DFT results

We ran PBE+D3(BJ) on a sheet of boehmite (HAlO2) (Cmc2_1, orthorhombic) (1-layer-thick film) and found that its z_max − z_min of the atomic positions is 5.293 angstrom, its a-axis lattice constant is 2.891 angstrom and its unit-cell edge length b is 3.658 angstrom.

When the neutral point defect Ge(Se) in a sheet of Ge4S2SeTe (periodic cell with 32 atoms) is calculated with GGA-PBEsol, the z_max − z_min of the atomic positions is 2.971 angstrom, the average outward displacement of the defect's nearest neighbors is -0.121 angstrom and the largest atomic shift in the host crystal is 0.216 angstrom.

When the neutral point defect V(S) (site 2 of 3) in a sheet of Nb2PdS6 (periodic cell with 27 atoms) is calculated with r²SCAN, the z_max − z_min of the atomic positions is 3.636 angstrom, the average outward displacement of the defect's nearest neighbors is 0.027 angstrom and the largest atomic shift in the host crystal is 0.285 angstrom.

When the point defect Au(Fe) in a sheet of ferrous sulfide (FeS) (with 5.56% gold) is calculated with LDA, the z_max − z_min of the atomic positions is 2.549 angstrom, the average of the 4 shortest interatomic distances from the doping site is 2.401 angstrom and the change in the in-plane area per atom is 1.604 %.

We ran GGA-PBEsol on Bi substituting for Se (next to 1 Sn and 2 Ti) in a sheet of TiSnSe4 (12.5% Bi) and found that its z_max − z_min of the atomic positions is 3.754 angstrom, its average of the 3 shortest interatomic distances from the doping site is 2.909 angstrom and its change in the in-plane area per atom is 5.301 %.

We ran GGA-PBEsol on the neutral point defect Ga(In) (site 2 of 4) in a sheet of Ga2In4Se5S (periodic cell with 36 atoms) and found that its z_max − z_min of the atomic positions is 5.377 angstrom, its average outward displacement of the defect's nearest neighbors is -0.159 angstrom and its largest atomic shift in the host crystal is 0.179 angstrom.

When the neutral point defect V(Se) (site 2 of 2) in a sheet of Hf3S4Se2 (periodic cell with 27 atoms) is calculated with GGA-PBE, the z_max − z_min of the atomic positions is 3.257 angstrom, the average outward displacement of the defect's nearest neighbors is 0.324 angstrom and the largest atomic shift in the host crystal is 0.330 angstrom.

We ran PBE+D3(BJ) on a sheet of CuHFCl (R3m, rhombohedral) (number of layers: 4) and found that its z_max − z_min of the atomic positions is 20.06 angstrom and its mean interlayer d-spacing is 5.608 angstrom.

When the neutral point defect V(Pb) in a sheet of PbGeS3 (periodic cell with 20 atoms) is calculated with GGA-PBEsol, the z_max − z_min of the atomic positions is 7.302 angstrom, the average outward displacement of the defect's nearest neighbors is -0.024 angstrom and the largest atomic shift in the host crystal is 0.996 angstrom.

We ran GGA-PBEsol on a neutral Se-on-Te antisite in a sheet of InGaSeTe (36-atom cell) and found that its z_max − z_min of the atomic positions is 5.245 angstrom, its average outward displacement of the defect's nearest neighbors is -0.029 angstrom and its largest atomic shift in the host crystal is 0.045 angstrom.

When the point defect P(Se) in a sheet of NbSSe (with 25% phosphorus) is calculated with r²SCAN, the z_max − z_min of the atomic positions is 3.299 angstrom, the average of the 3 shortest interatomic distances from the doping site is 2.452 angstrom and the change in the in-plane area per atom is 0.017 %.

When the neutral point defect In(S) (next to 3 Al) in a sheet of AlInCdS4 (periodic cell with 28 atoms) is calculated with GGA-PBE, the z_max − z_min of the atomic positions is 9.574 angstrom, the average outward displacement of the defect's nearest neighbors is 0.188 angstrom and the largest atomic shift in the host crystal is 0.209 angstrom.